DFT results

At the DFT-r2SCAN level, Zr$_{3}$Ta$_{5}$V$_{16}$ [P$\bar{4}$3m] (remark: the magnetic order is undecided) shows a largest atomic magnetic moment of 0.18 Bohr magnetons, a magnetic polarization J of 0.12 T, an absolute spin polarisation at the Fermi level of 8 % and a min(E$_{non}$-FM) − E$_{FM}$ of 1 meV per magnetic atom. At the DFT-HSE06 level, NiRe$_{2}$O$_{8}$ (nickel(II) perrhenate) [P$\bar{3}$m1] shows a calculated band gap of 4.93 eV.